HSE06 ΔSCF on r²SCAN+rVV10 geometries run on bare Si(100), with buckled dimers (p(2×2)), surface Si atom (bonded to 3 Si, and to C of the adsorbate; 0.3 Å below the adsorbate-free surface's top heavy atom; one of 2 alike) beside intact adsorbed benzotriazole, coverage 0.85 per nm² (remark: its lab check passed, but had no case like this) finished: Si 2p3/2 core-level binding energy (CLBE, from the surface's pre-adsorption vacuum level, aligned to one measured peak) = 104.48 eV, Si 2p3/2 core-level shift with respect to the substrate line = 0.19 eV